| formula | space group | system | functional | polycrystalline shear modulus in the Voigt-Reuss-Hill approximation [GPa] | isotropic Young's modulus in the Voigt–Reuss–Hill (VRH) scheme [GPa] | C$_{11}$ [GPa] | C$_{12}$ [GPa] | C$_{13}$ [GPa] | C$_{33}$ [GPa] |
|---|---|---|---|---|---|---|---|---|---|
| VFeNiPt | P4/mmm | 1 + 1 superlattice | PET-OMat-S (machine-learned potential) | 113.1 | 287.7 | 305.5 | 173.4 | 150.1 | 334.2 |